(100) face of Cu₂O with 5.6 bridging OH groups per square nanometer, as a model of natively oxidized copper, against amorphous SiO₂ with 4.1 OH groups per square nanometer, initial uptake of trimethylaluminium with no inhibitor, precursor at 10 Pa by transition-state theory on optB88-vdW//r2SCAN+rVV10 (no better than guessing on published processes) (remark: r2SCAN+rVV10 missed its lab check on sticking probabilities; first steps on ideal surfaces, not a film's selectivity; one patch of a glass that a learned potential made; the slab has a lower form; this approach missed its lab check on selectivity) → log10(rate on oxidised Cu / rate on SiO₂) at 150 °C 0.0, log10(rate on oxidised Cu / rate on SiO₂) at 250 °C 0.0, log10(rate on oxidised Cu / rate on SiO₂) at 350 °C 0.0